Sn diffusion along the coincidence interface of Rh(111) with O-terminated α-quartz SiO2(0001), matched at 13:4 surface cells, rotated by 13.9°, SiO2 strained by -1.5% and -1.5% | DFT-r2SCAN (remark: this method missed its lab check; an idealized interface; metastable, as the host can rebuild around the defect) | ΔE of the Sn interstitial or interstitialcy vs. the most stable Sn configuration there: 0.62 eV